formula & system & theory & remark & result \\
\hline
amorphous HfO₂ with 6.7 OH/nm² & reaction O-H* + Hf(NMe2)4 → O-Hf(NMe2)3* + HNMe2 (Hf(NMe2)4 = tetrakis(dimethylamido)hafnium) at a full inhibitor layer of FC6H4NH2 (bound by FC6H4NH2 + OH* → C6H5NF* + H2O; 3.3 per nm²), 1.19 nm² cell, gas at 10 Pa & transition-state theory on HSE06-D3(BJ)//r²SCAN+rVV10 & not checked against measurements; a surface atom is drawn up, over an unknown barrier; from a constrained structure, not a true saddle; one patch of a glass that a learned potential made; the inhibitors move aside, over an unknown barrier; with estimated vibrations & Arrhenius activation energy of the reaction from the adsorbed state at 250 °C 1.21 eV; log10 of the rate constant from the adsorbed state in s⁻¹ at 250 °C -1.7; log kb (base 10, backward reaction, s⁻¹) at 250 °C 9.3; log10 of the reactive sticking coefficient at 250 °C -13.7 \\
amorphous WO3 with 4.1 OH per nm² (a model of tungsten's native oxide), carrying the product of Mo(C6H6)2 → Mo(C6H6)* + C6H6 & H2 adsorbed, 1.46 nm² cell & transition-state theory on r²SCAN+rVV10 & not checked against measurements; one patch of a glass that a learned potential made; the precursor's own reaction is doubtful & log10 k_des (k_des in s⁻¹) for desorption of the intact molecule at 350 °C 13.1; log10 k_des (k_des in s⁻¹) for desorption of the intact molecule at 450 °C 13.1 \\